## orthorhombic TaNb5Cd3Ag in Amm2
PBEsol results
longitudinal sound speed in the polycrystalline material: 4.508 km s⁻¹
transverse sound velocity v_t of the polycrystalline aggregate: 2.301 km s⁻¹
Debye temperature from elastic constants: 291.5 K

## MgPt6Cu in Fm-3m
SG4 results
longitudinal sound speed in the polycrystalline material: 4.481 km s⁻¹
transverse sound velocity v_t of the polycrystalline aggregate: 2.256 km s⁻¹
Debye temperature from elastic constants: 308.6 K

## monoclinic SrCa2Zr3N6 in C2/m
PBEsol results
longitudinal sound speed in the polycrystalline material: 7.892 km s⁻¹
transverse sound velocity v_t of the polycrystalline aggregate: 4.804 km s⁻¹
Debye temperature from elastic constants: 664.5 K

## Y6AsPS4 in C2/m
PBEsol results
longitudinal sound speed in the polycrystalline material: 5.874 km s⁻¹
transverse sound velocity v_t of the polycrystalline aggregate: 3.383 km s⁻¹
Debye temperature from elastic constants: 404.1 K

## cubic RuAgZn2 in Fm-3m
PET-MAD-S 1.6 (machine-learned potential) results
longitudinal sound speed in the polycrystalline material: 4.622 km s⁻¹
transverse sound velocity v_t of the polycrystalline aggregate: 2.287 km s⁻¹
Debye temperature from elastic constants: 316.2 K

## tetragonal ordered Nb4CuAl0.5In0.5 in P422
HSE06 results
longitudinal sound speed in the polycrystalline material: 5.791 km s⁻¹
transverse sound velocity v_t of the polycrystalline aggregate: 3.070 km s⁻¹
Debye temperature from elastic constants: 396.2 K

## monoclinic ordered Sr0.75Ca0.25Ag2 in Cm
PBEsol results
longitudinal sound speed in the polycrystalline material: 3.418 km s⁻¹
transverse sound velocity v_t of the polycrystalline aggregate: 1.709 km s⁻¹
Debye temperature from elastic constants: 197.9 K

## FePdCu2 in P4mm
PBEsol results
longitudinal sound speed in the polycrystalline material: 5.230 km s⁻¹
transverse sound velocity v_t of the polycrystalline aggregate: 2.633 km s⁻¹
Debye temperature from elastic constants: 381.3 K